DFT results

DFT-r2SCAN run on bismuth ruthenium oxide Bi₂Ru₂O₇ (Fd3̄m) finished: mass per unit volume = 8.82 g/cm³, ΔE vs. competing phases = 8 meV atom⁻¹, energy of cohesion = 4.59 eV atom⁻¹, Fermi-level density of states = 0.24 per eV per atom
Boltzmann equation in PET-MAD, on a structure that the potential relaxed and DFT didn't run on Mg₃Ba₄K₂Ge₄S₁₆ (I4̄2d), temperature: 300 finished: mean LTC at room temperature (phonon Boltzmann equation, machine-learned force field) = 1.06 W m-1 K-1, lattice thermal conductivity along the most conductive direction at room temperature from the Boltzmann transport equation with a machine-learned potential = 1.08 W m-1 K-1, κL along the lowest-κ direction at room temperature (MLIP, BTE) = 1.01 W m-1 K-1, κph anisotropy ratio (max/min, 300 K, MLFF + BTE) = 1.06, mean lattice contribution to the thermal conductivity at room temperature with all elements monoisotopic (Boltzmann equation, machine-learnt potential) = 1.06 W m-1 K-1, mean relative phonon linewidth at room temperature (BTE, machine-learning potential) = 2.51 %
DFT-r2SCAN run on Pd-Ag-Zn compound Pd₂AgZn (P4/mmm) finished: mass per unit volume = 10.67 g/cm³, ΔE vs. competing phases = -9 meV atom⁻¹, energy of cohesion = 3.51 eV atom⁻¹, Fermi-level density of states = 0.23 per eV per atom
r2SCAN+U run on monoclinic CuO (C2/c) finished: calculated energy band gap = 1.03 eV
DFT-HSE06 run on Ga(SeO4)F (Pnma) finished: net magnetic moment μ = 0.00 μB/atom
r2SCAN, harmonic run on ScLi₂HO₂ (P3̄m1), element: H finished: r2SCAN rms vibrational amplitude of H per Cartesian direction at 298 K = 0.161 Å
DFT-r2SCAN run on TiW3P4 (P-6m2) finished: shear elastic modulus = 144 GPa, Young modulus = 356 GPa
DFT-r2SCAN run on MgSi8N10 (C2/m) finished: cell volume per atom = 13.7 A^3/atom